Calculations on CF-type CaAl₂O₄ with r2SCAN0 yield an electronic contribution to the dielectric constant of 3.14, a lowest optical phonon frequency at Γ of 152 cm⁻¹ and a highest zone-centre vibrational frequency including the LO shift of 842 cm⁻¹.
Calculations on the magnesium niobium vanadium oxide Mg₂Nb₂VO₈ [C2/c] with HSE06, on the structure from r2SCAN+U yield an electronic contribution to the dielectric constant of 4.57.
Calculations on the barium lanthanum oxide Ba₃La₄O₉ [R3] with PBE0 yield an electronic contribution to the dielectric constant of 3.70, a lowest optical phonon frequency at Γ of 42 cm⁻¹ and a highest zone-centre vibrational frequency including the LO shift of 602 cm⁻¹.
With r2SCANh, we obtain for ordered ZnSn₀.₅Ge₀.₅P₂ [I4̄] an electronic contribution to the dielectric constant of 9.75, a lowest optical phonon frequency at Γ of 95 cm⁻¹ and a highest zone-centre vibrational frequency including the LO shift of 391 cm⁻¹.